Calculated properties

## GaN, Ni interstitial, charge +1, spin 1/2, about Cs symmetry, nucleus: Ga with 4 N at 1.89 to 2.05 Å and 1 Ni at 2.42 Å, 2.42 Å from the atom with the most spin
DD-PBE0 on HSE06 geometries results
⁶⁹Ga quadrupole coupling constant: -26.5 MHz
spin-up minus spin-down electron count in the atom's Voronoi cell: -0.003 electrons